Simulation summary

When gaseous Ru(CO)(N2)⁺ (quartet, cation of: carbonyl(dinitrogen)ruthenium) is calculated with ωB97X-D3(BJ), the r(Ru-C) is 1.979 angstrom, the distance from central Ru to ligand N is 2.142 angstrom and the θ(C–Ru–N) is 180 °.